Calculated properties

With HSE06 on r2SCAN geometries, we obtain for an In atom (bonded to 5 O; 2.61 Å from the defect) at an O vacancy with one H 2.5 Å away (charge -1; as H on metal; the missing O was bonded to 2 In and 2 Zn; the metals nearest to the vacant site are In at 1.6 Å, In at 1.9 Å, In at 2.5 Å, Zn at 2.5 Å and Zn at 2.8 Å) in a-In–Ga–Zn–O with cation ratio In:Ga:Zn = 5:1:6 (remark: such values missed their lab check, which had only other elements; a learned potential made the glass; it may ionize in a larger cell; metals trap two of the electrons, and in HSE06 such forms are almost never as stable as charge +1; includes a lasting rearrangement of the glass) a ¹¹⁵In NQCC (C_Q) of -171 MHz.
Calculations on an In atom (bonded to 6 O; 2.56 Å from the defect) at interstitial H (charge -1; as a hydroxyl; nearest metals In at 2.6 Å, In at 2.7 Å, In at 2.8 Å, Zn at 3.2 Å and In at 3.2 Å) in amorphous In-Ga-Zn oxide (In:Ga:Zn = 4:1:1) with LAK on r2SCAN geometries (remark: such values missed their lab check, which had only other elements; a learned potential made the glass; it may ionize in a larger cell; metals trap two of the electrons, and in HSE06 such forms are almost never as stable as charge +1) yield a ¹¹⁵In NQCC (C_Q) of -153 MHz.
With DFT (r2SCAN), we obtain for an In atom (bonded to 6 O; 3.75 Å from the defect) at an O vacancy (charge +2; the missing O was bonded to 4 In; nearest metals In at 2.1 Å, In at 2.3 Å, In at 2.5 Å, In at 2.6 Å and In at 3.3 Å) in amorphous In-Zn oxide (In:Zn = 2:1) (remark: such values missed their lab check, which had only other elements; a learned potential made the glass) a ¹¹⁵In NQCC (C_Q) of -134 MHz and an electric-field-gradient (EFG) asymmetry η of 0.61.
With HSE06 on r2SCAN geometries, we obtain for an In atom (bonded to 6 O; 3.45 Å from the defect) at an O vacancy (charge 0; the missing O was bonded to 3 In; nearest metals In at 1.6 Å, In at 1.9 Å, In at 2.3 Å, In at 3.3 Å and In at 3.5 Å) in amorphous In-Ga-O with In:Ga = 2:1 (remark: such values missed their lab check, which had only other elements; a learned potential made the glass) a ¹¹⁵In NQCC (C_Q) of 212 MHz.
Calculations on an In atom (with a share of the trapped electrons; neighbours O at 2.15, 2.19, 2.24 and 2.24 Å; nearest metal Ga at 2.66 Å; 4.97 Å from the defect) at interstitial H (charge -1; as a hydroxyl; nearest metals Zn at 2.4 Å, Ga at 2.4 Å, In at 2.6 Å, In at 2.8 Å and Zn at 3.0 Å) in amorphous In-Ga-Zn oxide (In:Ga:Zn = 2:1:3) with HSE06 on r2SCAN geometries (remark: such values missed their lab check, which had only other elements; a learned potential made the glass; metals trap two of the electrons, and in HSE06 such forms are almost never as stable as charge +1; the sign means little, as η is near 1) yield a ¹¹⁵In NQCC (C_Q) of 254 MHz and an electric-field-gradient (EFG) asymmetry η of 0.96.
Calculations on an In atom (bonded to 6 O; 3.80 Å from the defect) at interstitial H (charge -1; as a hydroxyl; nearest metals Zn at 2.5 Å, Ga at 2.7 Å, In at 2.7 Å, Zn at 2.7 Å and In at 2.9 Å) in a-In–Ga–Zn–O with cation ratio In:Ga:Zn = 3:1:1 with DFT (r2SCAN) (remark: such values missed their lab check, which had only other elements; a learned potential made the glass; it may ionize in a larger cell; metals trap two of the electrons, and in HSE06 such forms are almost never as stable as charge +1) yield a ¹¹⁵In NQCC (C_Q) of -299 MHz and an electric-field-gradient (EFG) asymmetry η of 0.74.
Calculations on an In atom (bonded to 6 O; 3.59 Å from the defect) at interstitial H (charge -1; as a hydroxyl; nearest metals Ga at 2.5 Å, Zn at 2.7 Å, In at 2.7 Å, Ga at 3.0 Å and In at 3.0 Å) in a-In–Ga–Zn–O with cation ratio In:Ga:Zn = 1:4:1 with HSE06 on r2SCAN geometries (remark: such values missed their lab check, which had only other elements; a learned potential made the glass; it may ionize in a larger cell; metals trap two of the electrons, and in HSE06 such forms are almost never as stable as charge +1; includes a lasting rearrangement of the glass) yield a ¹¹⁵In NQCC (C_Q) of 279 MHz.
With DFT (r2SCAN), we obtain for an In atom (bonded to 5 O; 2.83 Å from the defect) at an O vacancy with one H 3.4 Å away (charge -1; as H on metal; the missing O was bonded to 2 Ga and 2 Zn; the metals nearest to the vacant site are Zn at 1.3 Å, Zn at 1.6 Å, Ga at 2.3 Å, In at 2.8 Å and Ga at 3.2 Å) in amorphous InGaZnO4 quenched at 3 K/ps (remark: such values missed their lab check, which had only other elements; a learned potential made the glass; it may ionize in a larger cell; metals trap two of the electrons, and in HSE06 such forms are almost never as stable as charge +1; the sign means little, as η is near 1) a ¹¹⁵In NQCC (C_Q) of -143 MHz and an electric-field-gradient (EFG) asymmetry η of 0.99.
Calculations on an In atom (bonded to 6 O; 2.56 Å from the defect) at interstitial H (charge -1; as a hydroxyl; nearest metals In at 2.4 Å, Ga at 2.6 Å, In at 2.6 Å, In at 2.7 Å and In at 2.8 Å) in amorphous In-Ga-O with In:Ga = 3:1 with DFT (r2SCAN) (remark: such values missed their lab check, which had only other elements; a learned potential made the glass; it may ionize in a larger cell; metals trap two of the electrons, and in HSE06 such forms are almost never as stable as charge +1) yield a ¹¹⁵In NQCC (C_Q) of 114 MHz and an electric-field-gradient (EFG) asymmetry η of 0.78.
With LAK on r2SCAN geometries, we obtain for an In atom (bonded to 5 O at 2.07 to 2.18 Å) in amorphous In-Ga-O with In:Ga = 1:1 (quenched sample no. 8, free of defects) (remark: such values missed their lab check, which had only other elements; a learned potential made the glass) a ¹¹⁵In NQCC (C_Q) of 135 MHz.
Calculations on an In atom (bonded to 6 O; 2.70 Å from the defect) at interstitial H (charge +1; as a hydroxyl; nearest metals In at 2.4 Å, Zn at 2.4 Å, In at 2.7 Å, Zn at 2.7 Å and In at 2.7 Å) in amorphous In-Zn-O with In:Zn = 1:1 with DFT (r2SCAN) (remark: such values missed their lab check, which had only other elements; a learned potential made the glass) yield a ¹¹⁵In NQCC (C_Q) of -133 MHz and an electric-field-gradient (EFG) asymmetry η of 0.15.
With DFT (r2SCAN), we obtain for an In atom (bonded to 5 O; 3.37 Å from the defect) at interstitial H (charge -1; as H on metal; nearest metals Ga at 1.7 Å, In at 1.9 Å, Ga at 2.8 Å, Ga at 3.0 Å and Ga at 3.0 Å) in a-In–Ga–Zn–O with cation ratio In:Ga:Zn = 2:3:1 (remark: such values missed their lab check, which had only other elements; a learned potential made the glass; usually not the lowest form at this charge) a ¹¹⁵In NQCC (C_Q) of 320 MHz and an electric-field-gradient (EFG) asymmetry η of 0.28.
With LAK on r2SCAN geometries, we obtain for an In atom (bonded to 5 O; 2.98 Å from the defect) at an O vacancy (charge 0; the missing O was bonded to 4 Zn; nearest metals Zn at 1.6 Å, Zn at 1.7 Å, Zn at 1.8 Å, Zn at 2.5 Å and In at 3.0 Å) in amorphous In-Zn-O with In:Zn = 1:5 (remark: such values missed their lab check, which had only other elements; a learned potential made the glass; it may ionize in a larger cell) a ¹¹⁵In NQCC (C_Q) of -258 MHz.
With DFT (r2SCAN), we obtain for an In atom (bonded to 6 O; 3.77 Å from the defect) at an O vacancy holding one H (charge -1; as H on metal; the missing O was bonded to 1 In and 2 Zn; nearest metals Zn at 1.8 Å, Zn at 2.0 Å, In at 2.1 Å, In at 3.3 Å and Ga at 3.4 Å) in a-In–Ga–Zn–O with cation ratio In:Ga:Zn = 3:1:2 (remark: such values missed their lab check, which had only other elements; a learned potential made the glass; it may ionize in a larger cell; metals trap two of the electrons, and in HSE06 such forms are almost never as stable as charge +1) a ¹¹⁵In NQCC (C_Q) of 224 MHz and an electric-field-gradient (EFG) asymmetry η of 0.58.
Calculations on an In atom (bonded to 6 O at 2.07 to 2.39 Å) in a-In–Ga–Zn–O with cation ratio In:Ga:Zn = 1:1:2 (quenched sample no. 7, free of defects) with LAK on r2SCAN geometries (remark: such values missed their lab check, which had only other elements; a learned potential made the glass) yield a ¹¹⁵In NQCC (C_Q) of -276 MHz.
With DFT (r2SCAN), we obtain for an In atom (bonded to 4 O; to 5 O without the defect; 2.21 Å from the defect) at an O vacancy (charge +2; the missing O was bonded to 1 In, 1 Ga and 1 Zn; nearest metals Ga at 2.1 Å, Zn at 2.1 Å, In at 2.2 Å, Ga at 3.1 Å and Ga at 3.3 Å) in amorphous In-Ga-Zn oxide (In:Ga:Zn = 3:2:1) (remark: such values missed their lab check, which had only other elements; a learned potential made the glass; the sign means little, as η is near 1) a ¹¹⁵In NQCC (C_Q) of 181 MHz and an electric-field-gradient (EFG) asymmetry η of 1.
Calculations on an In atom (bonded to 4 O and 1 H; to 5 O without the defect; 2.24 Å from the defect) at an O vacancy holding one H (charge +1; as H on metal; the missing O was bonded to 4 In; nearest metals In at 2.0 Å, In at 2.4 Å, In at 2.4 Å, In at 2.9 Å and In at 3.4 Å) in amorphous In-Zn-O with In:Zn = 5:1 with LAK on r2SCAN geometries (remark: such values missed their lab check, which had only other elements; a learned potential made the glass; the sign means little, as η is near 1) yield a ¹¹⁵In NQCC (C_Q) of -249 MHz.
With HSE06 on r2SCAN geometries, we obtain for an In atom (with a share of the trapped electrons; neighbours O at 2.16, 2.21, 2.23 and 2.26 Å; nearest metal Zn at 2.63 Å; 2.59 Å from the defect) at interstitial H (charge -1; as a hydroxyl; nearest metals Zn at 2.4 Å, Zn at 2.4 Å, Zn at 2.4 Å, Zn at 2.4 Å and In at 2.5 Å) in amorphous In-Zn-O with In:Zn = 1:2 (remark: such values missed their lab check, which had only other elements; a learned potential made the glass; it may ionize in a larger cell; metals trap two of the electrons, and in HSE06 such forms are almost never as stable as charge +1) a ¹¹⁵In NQCC (C_Q) of -355 MHz and an electric-field-gradient (EFG) asymmetry η of 0.49.
Calculations on an In atom (bonded to 6 O; 2.67 Å from the defect) at interstitial H (charge +1; as a hydroxyl; nearest metals In at 2.6 Å, Zn at 2.7 Å, In at 2.7 Å, Ga at 2.7 Å and In at 3.0 Å) in a-In–Ga–Zn–O with cation ratio In:Ga:Zn = 2:1:2 with DFT (r2SCAN) (remark: such values missed their lab check, which had only other elements; a learned potential made the glass) yield a ¹¹⁵In NQCC (C_Q) of -100 MHz and an electric-field-gradient (EFG) asymmetry η of 0.47.
Calculations on an In atom (bonded to 5 O and 1 H; to 5 O without the defect; 2.26 Å from the defect) at an O vacancy holding one H (charge +1; as H on metal; the missing O was bonded to 1 In and 2 Ga; nearest metals Ga at 1.8 Å, In at 2.3 Å, Ga at 3.0 Å, Ga at 3.6 Å and Ga at 3.7 Å) in amorphous In-Ga-O with In:Ga = 1:5 with DFT (r2SCAN) (remark: such values missed their lab check, which had only other elements; a learned potential made the glass; includes a lasting rearrangement of the glass) yield a ¹¹⁵In NQCC (C_Q) of -299 MHz and an electric-field-gradient (EFG) asymmetry η of 0.72.
With LAK on r2SCAN geometries, we obtain for an In atom (bonded to 6 O; 3.97 Å from the defect) at an O vacancy holding two H (charge +2; as one H on metal and a hydroxyl; the missing O was bonded to 3 In and 1 Zn; nearest metals Zn at 1.7 Å, In at 2.0 Å, In at 2.6 Å, In at 3.0 Å and In at 3.6 Å) in amorphous In-Zn oxide (In:Zn = 1:3) (remark: such values missed their lab check, which had only other elements; a learned potential made the glass) a ¹¹⁵In NQCC (C_Q) of 208 MHz.
With HSE06 on r2SCAN geometries, we obtain for an In atom (bonded to 4 O; 3.76 Å from the defect) at an O vacancy (charge +2; the missing O was bonded to 3 In; nearest metals In at 2.1 Å, In at 2.2 Å, In at 2.5 Å, In at 3.4 Å and In at 3.8 Å) in amorphous In2O3 (a-In2O3) (remark: such values missed their lab check, which had only other elements; a learned potential made the glass) a ¹¹⁵In NQCC (C_Q) of -114 MHz.
With DFT (r2SCAN), we obtain for an In atom (bonded to 4 O; to 5 O without the defect; 2.09 Å from the defect) at an O vacancy (charge +2; the missing O was bonded to 1 In, 1 Ga and 1 Zn; nearest metals In at 2.1 Å, Zn at 2.3 Å, Ga at 2.6 Å, Ga at 3.7 Å and Ga at 3.9 Å) in a-In–Ga–Zn–O with cation ratio In:Ga:Zn = 1:2:1 (remark: such values missed their lab check, which had only other elements; a learned potential made the glass; the sign means little, as η is near 1) a ¹¹⁵In NQCC (C_Q) of -337 MHz and an electric-field-gradient (EFG) asymmetry η of 0.94.
With DFT (r2SCAN), we obtain for an In atom (bonded to 5 O; 2.60 Å from the defect) at interstitial H (charge -1; as H on metal; nearest metals Ga at 1.6 Å, In at 2.6 Å, Ga at 2.7 Å, Zn at 2.7 Å and Ga at 2.8 Å) in a-In–Ga–Zn–O with cation ratio In:Ga:Zn = 2:1:1 (remark: such values missed their lab check, which had only other elements; a learned potential made the glass; usually not the lowest form at this charge) a ¹¹⁵In NQCC (C_Q) of -268 MHz and an electric-field-gradient (EFG) asymmetry η of 0.38.